- ordered Hg0.25Zn0.75S (space group P-43m): r²SCAN (remark: without LO-TO splitting) highest Γ-point phonon frequency 318 cm⁻¹
- V4O5(AsO4)2 (space group P1): r²SCAN (remark: without LO-TO splitting) highest Γ-point phonon frequency 896 cm⁻¹
- Rb2B12H12 (space group Fm-3): r²SCAN (remark: without LO-TO splitting) highest Γ-point phonon frequency 2595 cm⁻¹
- CoCrSe2 (space group Pmm2): r2SCAN+rVV10 (remark: without LO-TO splitting) highest Γ-point phonon frequency 288 cm⁻¹
- K2MnV2O7 (space group P-421m): r2SCAN+U (remark: without LO-TO splitting) highest Γ-point phonon frequency 928 cm⁻¹
- La3AlCrS7 (space group P21): r²SCAN (remark: without LO-TO splitting) highest Γ-point phonon frequency 479 cm⁻¹
- ErCu2Ge2 (space group I4/mmm): r²SCAN (remark: without LO-TO splitting) highest Γ-point phonon frequency 276 cm⁻¹
- In4GeS3 (space group I4/mmm): r²SCAN (remark: without LO-TO splitting) highest Γ-point phonon frequency 212 cm⁻¹
- L10 NbIr: r²SCAN (remark: has imaginary modes; without LO-TO splitting) highest Γ-point phonon frequency 206 cm⁻¹
- CaFeSn2O6 (space group P42/nmc): r2SCAN+U (remark: without LO-TO splitting) highest Γ-point phonon frequency 713 cm⁻¹
- HfP2 (space group Pnma): r²SCAN (remark: without LO-TO splitting) highest Γ-point phonon frequency 408 cm⁻¹
- Bi2Te3 (space group C2/m): r2SCAN+rVV10 (remark: has imaginary modes; without LO-TO splitting) highest Γ-point phonon frequency 145 cm⁻¹; vs measured: Bi2Te3 (R-3m): highest zone-centre phonon 134 cm⁻¹ (single crystal, 298 K, A1g Raman mode, bulk, Raman spectroscopy)
- CaInGaF6 (space group P312): r²SCAN (remark: without LO-TO splitting) highest Γ-point phonon frequency 506 cm⁻¹
- weberite-type Ag2MgCrF7: r2SCAN+U (remark: has imaginary modes; without LO-TO splitting) highest Γ-point phonon frequency 578 cm⁻¹
- Ba2DyBiO6 (space group Fm-3m): r²SCAN (remark: has imaginary modes; without LO-TO splitting) highest Γ-point phonon frequency 723 cm⁻¹
- KCaUCl6 (space group P-31c): r2SCAN+U (remark: without LO-TO splitting) highest Γ-point phonon frequency 270 cm⁻¹